Simulation summary

DFT-PBEsol run on YFe4Sn6, (001)-oriented slab, film thickness ~9 Å, plane indexed on the ordered lattice, Si replacing the outermost Sn atoms finished: workfunction = 4.93 eV
DFT-PBEsol run on MgYPdAu, (110)-oriented slab, ~12 Å thick, outermost Au replaced by Ag finished: workfunction = 3.46 eV
DFT-r2SCAN run on ThSi2-type yttrium disilicide(1 1 0) surface [I41/amd], 11.1 Å thick film finished: workfunction = 3.89 eV [experiment: YSi2 (phase not stated): work function 3 eV]
DFT-r2SCAN run on HfZrS2Te2, Ti dopant on a Hf site in a sheet, 1 in every 6 substituted finished: workfunction = 5.09 eV
MS0 run on Hf2NiP [P21/m], (010) surface, 5.3 Å film finished: workfunction = 3.56 eV
DFT-r2SCAN run on MgHfZrAg(1 1 0) surface [P4mm], 8.9 Å thick film finished: workfunction = 3.79 eV
DFT-r2SCAN run on CuAuSn(1 0 0) surface [I4/mmm], 4.1 Å thick film finished: workfunction = 4.31 eV
SCAN+rVV10 run on Zr2NbAu(1 1 0) surface [P4/mmm], 9.7 Å thick film finished: workfunction = 4.18 eV